crystal; space group; case; functional; result
C2NbV2; #166; -; DFT (r2SCAN); lowest principal value of ρ_e-ph at 300 K from r2SCAN with any correction for spin-orbit interaction 16.10 μΩ·cm
GaRhY; #62; -; DFT (r2SCAN); lowest principal value of ρ_e-ph at 300 K from r2SCAN with any correction for spin-orbit interaction 29.11 μΩ·cm
Sc5AsS5; C2/m; -; DFT (r2SCAN); lowest principal value of ρ_e-ph at 300 K from r2SCAN with any correction for spin-orbit interaction 22.41 μΩ·cm
Ge3Ni2Y; #139; -; DFT (r2SCAN); lowest principal value of ρ_e-ph at 300 K from r2SCAN with any correction for spin-orbit interaction 26.95 μΩ·cm
As2C3Ti5; #166; -; DFT (r2SCAN); lowest principal value of ρ_e-ph at 300 K from r2SCAN with any correction for spin-orbit interaction 50.24 μΩ·cm
AlB2-type B2Ti; -; -; DFT (r2SCAN); lowest principal value of ρ_e-ph at 300 K from r2SCAN with any correction for spin-orbit interaction 6.21 μΩ·cm
DyGaNi2; #51; -; DFT (r2SCAN); lowest principal value of ρ_e-ph at 300 K from r2SCAN with any correction for spin-orbit interaction 12.82 μΩ·cm
C40 TiSi2; P6222; -; DFT (r2SCAN); lowest principal value of ρ_e-ph at 300 K from r2SCAN with any correction for spin-orbit interaction 12.32 μΩ·cm
S5Sc5Se; #12; -; DFT (r2SCAN); "lowest principal value of ρ_e-ph at 300 K from r2SCAN with any correction for spin-orbit interaction 26.04 μΩ·cm; phonon-limited mass resistivity at 300 K 114.7 μΩ cm g/cm³"
In6LaY; #123; -; DFT (r2SCAN); "lowest principal value of ρ_e-ph at 300 K from r2SCAN with any correction for spin-orbit interaction 16.92 μΩ·cm; phonon-limited mass resistivity at 300 K 125.5 μΩ cm g/cm³"
Ag2Sr; #74; -; DFT (r2SCAN); lowest principal value of ρ_e-ph at 300 K from r2SCAN with any correction for spin-orbit interaction 8.12 μΩ·cm
CaZn11; I41/amd; -; DFT (r2SCAN); lowest principal value of ρ_e-ph at 300 K from r2SCAN with any correction for spin-orbit interaction 14.43 μΩ·cm
GaOSc4; #63; -; DFT (r2SCAN); lowest principal value of ρ_e-ph at 300 K from r2SCAN with any correction for spin-orbit interaction 78.21 μΩ·cm
rock-salt LaO; Fm-3m; -; DFT (r2SCAN); lowest principal value of ρ_e-ph at 300 K from r2SCAN with any correction for spin-orbit interaction 32.19 μΩ·cm
N4OTi5; #71; -; DFT (r2SCAN); lowest principal value of ρ_e-ph at 300 K from r2SCAN with any correction for spin-orbit interaction 26.79 μΩ·cm
Al2O2Tm5; #74; -; DFT (r2SCAN); lowest principal value of ρ_e-ph at 300 K from r2SCAN with any correction for spin-orbit interaction 70.89 μΩ·cm
MoP; #62; -; DFT (r2SCAN); lowest principal value of ρ_e-ph at 300 K from r2SCAN with any correction for spin-orbit interaction 31.98 μΩ·cm
Ga3Ni7Zn2; #69; -; DFT (r2SCAN); lowest principal value of ρ_e-ph at 300 K from r2SCAN with any correction for spin-orbit interaction 5.67 μΩ·cm
La2O3Y; #164; -; DFT (r2SCAN); lowest principal value of ρ_e-ph at 300 K from r2SCAN with any correction for spin-orbit interaction 48.72 μΩ·cm
CuGe3Y2; #69; -; DFT (r2SCAN); "lowest principal value of ρ_e-ph at 300 K from r2SCAN with any correction for spin-orbit interaction 41.04 μΩ·cm; phonon-limited mass resistivity at 300 K 328.5 μΩ cm g/cm³"
S3Sc4; #65; -; DFT (r2SCAN); lowest principal value of ρ_e-ph at 300 K from r2SCAN with any correction for spin-orbit interaction 38.43 μΩ·cm
B6MoTi2; #191; spin-orbit: if heavy; DFT (r2SCAN); "lowest principal value of ρ_e-ph at 300 K from r2SCAN with any correction for spin-orbit interaction 10.96 μΩ·cm; ratio of worst-direction to best-direction resistivity in r2SCAN, after any SOC correction 1.50; r2SCAN Ziman electron-phonon resistivity at 77 K, SOC-corrected where applicable 1.04 μΩ·cm; temperature coefficient of the phonon-limited resistivity at 300 K (r2SCAN, with any spin-orbit correction) 0.455 % per K; electron momentum relaxation time at 300 K (Drude model) 14.43 fs; Drude plasma frequency calculated with r2SCAN 5.25 eV"
LiAgGa; P-6m2; spin-orbit: if heavy; DFT (r2SCAN); "lowest principal value of ρ_e-ph at 300 K from r2SCAN with any correction for spin-orbit interaction 13.60 μΩ·cm; ratio of worst-direction to best-direction resistivity in r2SCAN, after any SOC correction 1.27; r2SCAN Ziman electron-phonon resistivity at 77 K, SOC-corrected where applicable 2.87 μΩ·cm; temperature coefficient of the phonon-limited resistivity at 300 K (r2SCAN, with any spin-orbit correction) 0.353 % per K; r2SCAN Drude scattering time τ of electrons at 300 K, including any SOC correction 6.9 fs; Drude plasma frequency from r2SCAN, SOC-corrected where applicable 6.94 eV"
Ca3Mg4In4; Immm; -; DFT (r2SCAN); lowest principal value of ρ_e-ph at 300 K from r2SCAN with any correction for spin-orbit interaction 25.64 μΩ·cm